{"formula": "TaB2", "sg": "P-3m1", "case": "Ni substituting for Ta, 1 in 18", "xc": "MS0", "remark": "doubtful: it includes the strain energy of another functional's geometry", "substitutional energy [eV]": 0.89}
{"formula": "dimolybdenum carbide", "sg": "P3̄1m", "case": "Ti_Mo, 1 in 18", "xc": "TM", "remark": "doubtful: it includes the strain energy of another functional's geometry", "substitutional energy [eV]": -1.41}
{"formula": "Sn₃PtS₃Se₅", "sg": "P3m1", "case": "Zr_Pt, 1 in 4", "xc": "optB86b-vdW", "remark": "doubtful: it includes the strain energy of another functional's geometry", "substitutional energy [eV]": -2.54}
{"formula": "La3CuGeS7", "sg": "P63", "case": "Cl substituting for S (site 2 of 3), 1 in 14", "xc": "r2SCAN-L", "remark": "doubtful: it includes the strain energy of another functional's geometry", "substitutional energy [eV]": 0.70}
{"formula": "Ti₃InN", "sg": "R3̄m", "case": "Cd_Ti, 1 in 21", "xc": "SOGGA11", "remark": "doubtful: it includes the strain energy of another functional's geometry", "substitutional energy [eV]": 2.60}
{"formula": "Sc₂PbZrO₆", "sg": "Pmn2₁", "case": "S_O (site 1 of 4), 1 in 24", "xc": "HSE06 hybrid DFT", "substitutional energy [eV]": 3.55}
{"formula": "RuSn₂", "sg": "I4/mcm", "case": "W_Sn, 1 in 16", "xc": "PET-OMat-S (machine-learned potential)", "substitutional energy [eV]": 1.80}
{"formula": "GdAuCu₄", "sg": "F4̄3m", "case": "Fe_Cu, 1 in 16", "xc": "SevenNet-0 (machine-learned potential)", "substitutional energy [eV]": 0.80}
{"formula": "rutile SnO2", "sg": "P42/mnm", "case": "Mo substituting for Sn, 1 in 8", "xc": "r2SCAN meta-GGA", "remark": "doubtful", "substitutional energy [eV]": -0.14}
{"formula": "L12 Ni₃Ge", "sg": "Pm3̄m", "case": "Sc_Ni, 1 in 24", "xc": "r2SCAN meta-GGA", "substitutional energy [eV]": -0.06}
{"formula": "quaternary Heusler CrFeCoGa", "sg": "F4̄3m", "case": "Ni_Cr, 1 in 8", "xc": "PET-OMat-S (machine-learned potential)", "substitutional energy [eV]": 0.03}
{"formula": "Ni₅AuCu₂In₄", "sg": "P3m1", "case": "Ag_Cu (next to 3 Au, 5 In and 6 Ni), 1 in 6", "xc": "r2SCAN meta-GGA", "substitutional energy [eV]": 0.22}
{"formula": "LaScAu₄In₂", "sg": "R3̄m", "case": "Pd_Au (14-fold site), 1 in 16", "xc": "HSE06 hybrid DFT", "substitutional energy [eV]": -0.57}
{"formula": "Mg₇In", "sg": "C2/m", "case": "Ag_In, 1 in 4", "xc": "HSE06 hybrid DFT", "substitutional energy [eV]": 0.19}
{"formula": "Ti₂Co", "sg": "Fd3̄m", "case": "Zr_Ti (6-fold site), 1 in 16", "xc": "DFT (PBEsol)", "substitutional energy [eV]": 0.46}
{"formula": "strontium tungstate", "sg": "C2/c", "case": "Sc_Sr, 1 in 4", "xc": "r2SCAN meta-GGA", "substitutional energy [eV]": 1.90}